First-principles data

formula; space group; method; remark; ΔH_mix relative to PbSe (I4/mmm) and GeSe (I4/mmm) [meV/atom]
tetragonal Pb3GeSe4; I4/mmm; r2SCAN; doubtful: it includes the strain energy of another functional's geometry; 41.92